First-principles data

[DFT (PBE)] Pt6PbSb (P4/mmm), -0.75% uniaxial strain along [110]: mean transverse strain = 0.303 %